First-principles data

formula  symmetry  system  method  remark  result
wurtzite AlN  P63mc  H on N's site, charge -1, 1 unpaired electron, H relaxed off the site, like an interstitial beside a vacancy  hybrid DFT (HSE06)  from a small supercell, whose images affect the defect strongly  shortest H–Al distance among the neighbors of H and of its initial site 1.70 Å; hydrogen–aluminum separation (2nd closest Al atom neighbouring H or its initial position) 1.95 Å; d(H–Al) for the 3rd closest Al neighboring H or its starting site 1.97 Å; interatomic distance from H to each of its 2 nearest N among the neighbours of H and of its original site 2.33 Å; length of the 4th to 5th shortest H···Al contacts among Al atoms neighboring H or its site before relaxation 2.40 Å; H···N contact distance for the 3rd to 4th closest of the N atoms adjacent to H or to its site before relaxation 2.45 Å
alpha-Al2O3  R-3c  interstitial H, charge -1  DFT (r2SCAN)  -  H–Al distance to the 2 nearest Al neighbors 1.65 Å; longitudinal force constant Φ$_L$(H–Al) for the 2 Al atoms nearest to H 4.9 eV/Å²; H–O distance to the 6 nearest O neighbors 2.13 Å; longitudinal force constant Φ$_L$(H–O) for the 6 O atoms nearest to H 4.5 eV/Å²